Calculated properties

| Crystal | Symmetry | Functional | Remark | Formation enthalpy [eV atom⁻¹] | lab value |
|---|---|---|---|---|---|
| LaCdPb | P6_3mc, no. 186 | GGA-PBEsol | - | -0.46 | - |
| HfSnPtS6 | P3m1, no. 156 | LDA | doubtful: it includes the strain energy of another functional's geometry | -0.91 | - |
| YZn4In | Cmmm, no. 65 | rMS-RPBEl | doubtful: it includes the strain energy of another functional's geometry | -0.28 | - |
| ordered Na0.75Li0.25S | Amm2, no. 38 | r²SCAN | - | -0.95 | - |
| LaPtGeSi | Cmcm, no. 63 | optB86b-vdW | - | -1.05 | - |
| stannite Cu2CdGeTe4 | - | r²SCAN+D3(BJ) | doubtful: it includes the strain energy of another functional's geometry | -0.20 | - |
| BaSr3Pd | I4mm, no. 107 | GGA-PBEsol | - | -0.27 | - |
| Lu6As2Sb3Bi | C2/m | MACE-MPA-0 (machine-learned potential) | - | -1.10 | - |
| CBrN | R3m, no. 160 | RPA@r²SCAN | - | 0.45 | CBrN (Pmmn): formation enthalpy 33.58 kcal/mol (298 K) |
| CaAg2AlSe4 | I222, no. 23 | LDA | doubtful: it includes the strain energy of another functional's geometry | -0.77 | - |
| MgIrF6 | R-3, no. 148 | LDA | - | -2.62 | - |
| Ca2GeSe4 | Cmmm, no. 65 | r²SCAN | - | -1.28 | - |
| BaRhO6Cl | P312, no. 149 | vdW-DF | - | -0.77 | - |
| Tl3SbF6 | R3 | HSE | - | -2.05 | - |
| Sn2C3 | Imma | r²SCAN+D3(BJ)-ATM | - | 1.05 | - |
| Pb3Mg2Se5 | R-3m, no. 166 | GGA-PBEsol | - | -0.79 | - |
| La6InSe8 | Fm-3m, no. 225 | MS-PBEl | - | -1.81 | - |
| C22H12Te4 | P-1 | r²SCAN+D3(BJ) | - | 0.13 | - |
| MnPt15 | Pm-3m, no. 221 | r²SCAN | - | -0.01 | - |
| Sr4CoAg3 | R-3m, no. 166 | r²SCAN | not the ground state | -0.02 | - |
| Zr2IrSi2 | Immm, no. 71 | GGA-PBEsol | - | -1.08 | - |
| VSn4 | I-42m, no. 121 | LDA | doubtful: it includes the strain energy of another functional's geometry | 0.03 | - |
| La2Ni4Al3Si | P-4m2, no. 115 | r²SCAN | - | -0.56 | - |
| PbZn3S4 | R3m, no. 160 | PET-OMAD-S (machine-learned potential) | - | -0.65 | - |